Computed values

PBE+U gives FeNiSi2O6 (No. 15) a formation enthalpy of -2.52 eV atom⁻¹.
DFT-PBEsol predicts that Pb2HfTiO6 (No. 123) (remark: doubtful: it includes the strain energy of another functional's geometry) has a formation enthalpy of -2.41 eV atom⁻¹.
r2SCAN+rVV10 predicts that Hf2TaC3 (No. 12) (C2/m ordering, 50% unlike pairs) (remark: doubtful: it includes the strain energy of another functional's geometry) has a formation enthalpy of -1.07 eV atom⁻¹.
DFT-PBE predicts that AgCu4CoSn2 (No. 160) (remark: doubtful: it includes the strain energy of another functional's geometry) has a formation enthalpy of 0.13 eV atom⁻¹.
DFT-PBEsol predicts that FePtGa2 (No. 123) has a formation enthalpy of -0.36 eV atom⁻¹.
DFT-PBE gives La2BiAlO6 (No. 225) (remark: doubtful: it includes the strain energy of another functional's geometry) a formation enthalpy of -2.41 eV atom⁻¹.
DFT (r2SCAN) predicts that InGaTeSe (Ima2) has a formation enthalpy of -0.46 eV atom⁻¹.
DFT (r2SCAN) predicts that Cd5ZnS3Se3 (P3m1) has a formation enthalpy of -0.80 eV atom⁻¹.
DFT-PBEsol predicts that AgInAsCl (No. 24) has a formation enthalpy of -0.23 eV atom⁻¹.
DFT (r2SCAN) gives RuCoNi2Si8 (No. 123) (remark: doubtful: it includes the strain energy of another functional's geometry) a formation enthalpy of -0.38 eV atom⁻¹.
rSCAN predicts that CuZnSe2 (No. 26) (remark: doubtful: it includes the strain energy of another functional's geometry) has a formation enthalpy of -0.45 eV atom⁻¹.
r2SCAN+D4 predicts that Al6Se5S (No. 8) (remark: doubtful: it includes the strain energy of another functional's geometry) has a formation enthalpy of -0.86 eV atom⁻¹.
PET-OMat-S (machine-learned potential) gives SrMgTa2N4 (No. 119) a formation enthalpy of -0.77 eV atom⁻¹.
PET-MAD-S 1.6 (machine-learned potential) gives HfTaMoC3 (No. 12) a formation enthalpy of -0.62 eV atom⁻¹.
DFT (r2SCAN) gives TaNb4P5 (C2/m) (remark: doubtful: it includes the strain energy of another functional's geometry) a formation enthalpy of -0.67 eV atom⁻¹.
SevenNet-l3i5 (machine-learned potential) predicts that HfSnO4 (No. 30) has a formation enthalpy of -2.57 eV atom⁻¹.